DFT results

PBEsol ΔSCF on r2SCAN+rVV10 geometries gives a C atom (in C2H5Al; bonded to 3 H and C) of the adsorbed product of the step O-H* + O-AlEt2* → (O)2AlEt* + C2H6 (earlier: AlEt3 monomer binds at O-H and loses Et as C2H6) on amorphous SiO2 with 4.1 OH per nm² (coverage 0.69 per nm²) (remark: not checked against measurements; one small patch, and a learned potential made the glass; the surface is metastable, as it has a lower form; the product may have lower forms) a core-level C 1s binding-energy shift (relative to C bonded to 3 H and C in gaseous AlEt3) of 0.17 eV.
r2SCAN on r2SCAN+rVV10 geometries gives a Sb atom (bonded to 3 Cu of the surface) of reacted SbCl3 (split into Sb (on Cu) and 3 × Cl (on Cu)) on adsorbate-free Cu (111) facet (areal coverage of 1.14 per square nanometer) (remark: other products may be lower) a Bader charge of Sb (ground state) of 0.12 e, a Bader charge of Sb (with the core hole, counting its charge) of -0.16 e and an adsorbate's gain of Bader electrons with the core hole (which overstates the charge transfer) of 1.28.
scalar-relativistic r2SCAN predicts that a free pair of neutral sodium and argon atoms (lowest state found, E(AB) − E(A) − E(B)) (remark: not checked against measurements) has an interaction energy (1.5 Å apart) of 10.36 eV, an interaction energy (1.6 Å apart) of 7.090 eV, an interaction energy (1.8 Å apart) of 3.300 eV, an interaction energy (2 Å apart) of 1.557 eV, an interaction energy (2.2 Å apart) of 0.764 eV and an interaction energy (2.4 Å apart) of 0.401 eV.
PBEsol ΔSCF on r2SCAN+rVV10 geometries gives a surface Ga atom (bonded to 3 O, and to N of the adsorbate; 0.1 Å above the adsorbate-free surface's top heavy atom) beside the adsorbed product of the step SiMe3(NMe2) → SiMe3* + NMe2* on bare (010)-oriented β-Ga₂O₃ surface (areal coverage of 0.73 per square nanometer) (remark: its lab check passed, but had no case like this; the surface is metastable, as it has a lower form; the product may have lower forms) a core-level Ga 2p3/2 binding-energy shift (relative to the substrate's own line) of 0.57 eV.
HSE06 on r2SCAN+rVV10 geometries gives P42/nmc tetragonal ZrO₂ containing 6.25% lanthanum and 6.25% niobium on the metal sites (on a (001) polar-phase template at -2% epitaxial strain, in its own energetically favored orientation, one Zr₂₈La₂Nb₂O₆₄ quasirandom configuration) (remark: not checked against measurements) a calculated band gap (counting any defect levels) of 4.80 eV.
RPBE predicts that Si_Hf–V_Hf defect complex in orthorhombic HfSi in No. 62 (remark: the same calculation in r2SCAN missed its lab check on diffusion in compounds; a lower path may exist) has a migration barrier (along a) of 3.56 eV, an activation energy of diffusion, formation plus migration (along a, stoichiometric crystal at 300 °C) of 8.37 eV, a migration barrier (along b) of 2.55 eV, an activation energy of diffusion, formation plus migration (along b, stoichiometric crystal at 300 °C) of 7.36 eV, a migration barrier counted from the lowest metastable state on its path (along b) of 2.54 eV and a migration barrier (along c) of 2.83 eV.
HISS gives substitutional W on the In site near the amorphous Al₂O₃/bixbyite In₂O₃(001) interface (3.7 Å from interface 1, on the bixbyite In₂O₃ side) (remark: one site in one model; the same calculation in HSE06 missed its lab check) a transition level above valence band of bixbyite In2O3 (+3/+2) of 2.73 eV.
PBE0-D3(BJ)//ωB97X-D3(BJ) predicts that the product complex of the gas-phase oxygen transfer WO2Cl2 + CO → WOCl2 + CO2 (singlet) (remark: not checked against measurements; strong spin-orbit coupling is left out) has an enthalpy at 298 K relative to the separated reactants of 36.9 kJ/mol.
PBE0-D3(BJ)/SMD//B3LYP-D4 gives the aqueous cleavage of the Sn-O bond of Sn(OH)3-OGa(OH)2(H2O) (a cluster model of an oxide of In, Ga, Zn or Sn, such as IGZO or ITO) by H3PO4 (3 further explicit waters, etchant at 1 mol/L, a path on which the metal first binds the new group) (remark: this method missed its lab check; rough, as its top isn't a saddle; the metal has fewer neighbors than in many solids, so may react far more easily than its film; the metal may hold too few waters; ωB97M-V's barriers on metals are below measured ones; forms with a further bridge, which can be much lower, were left out) a Gibbs energy barrier at 25 °C (largest rise from the reactants or any minimum reached first) of 48.6 kJ/mol and a log10 of the Eyring rate per bond in s⁻¹ (25 °C, 1 mol/L of etchant) of 4.3.
B3LYP-D4/C-PCM with no outer waters gives [Co(C₂H₃O₂)₂(H₂O)₄] in aqueous solution (octahedral, quartet, ligand bound by 2 carboxyl O; ligand, in any protonation state: acetate) a O-H bond length of the most positive H of 0.971 Å, a zero-point energy of 525.3 kJ/mol and a coordination number of Co of 6.
PBE0-D3(BJ)/SMD//B3LYP-D4 predicts that HF₂⁻-mediated Si–Ge bond scission in the SiGe model cluster Si(GeH₃)F₂-GeH₃ in water (microsolvated by 3 extra waters, 1 mol/L etchant, associative route) (remark: this method missed its lab check; in ωB97M-V/SMD it lies below a neighboring minimum, so is no barrier from that side) has a Gibbs energy of the first transition state relative to the separated reactants (Si-F forms, 25 °C) of 27.0 kJ/mol.
r²SCAN predicts that a freestanding 1.9-nm-thick (110)-oriented thin film of cubic RuAl in No. 221 (thickness: 9 atomic layers, adsorbate: H (ordered, top side only), coverage: 7.9 atoms/nm²) (remark: not checked against measurements; for the clean film: magnetic here, unlike the bulk, perhaps spuriously) has an adsorption energy per H atom (against ½ H2, negative if bound, without zero-point energy) of -0.78 eV.